Calculated properties

Q: What does DFT-LDA give for Ca2SnF8 [C2/m, #12]?
A: The average volume per atom is 13.0 Å^3/atom.

Task: estimate the r²SCAN result for GaBAs2 [P-4m2, #115] (at 12 gigapascals).
Answer: ΔV/V -9.418 %

Task: estimate the SevenNet-0 (machine-learned potential) result for Hf2TiTaN [P4/mmm, #123].
Answer: softest optical mode frequency at q = 0 (negative if unstable) 37.77 cm⁻¹

Task: estimate the GGA-PBEsol result for RbCa2TaO5 [Immm].
Answer: K_0 118 GPa

Q: What does DFT-LDA give for Hf2VMo2 [R-3m] (+3.6% uniaxial strain along [11-20], other dimensions held)?
A: The density of electronic states g(E) within roughly 0.2 eV on either side of the Fermi level is 1.139 states/eV per atom.

Task: estimate the DD-r2SCANH+SOC result for SrV2O6 [C2/m, #12] (at the lattice parameters of BaV2O6).
Answer: calculated electronic band gap 5.98 eV

Task: estimate the r²SCAN result for YBaCuFeO5 [P4mm] (-1% uniaxial strain along [001]) (remark: not the ground state).
Answer: softest optical mode frequency at q = 0 (negative if unstable) 91.49 cm⁻¹

Task: estimate the vdW-DF3-opt2 result for PtS2Cl2 [C2/m, #12].
Answer: K_0 40 GPa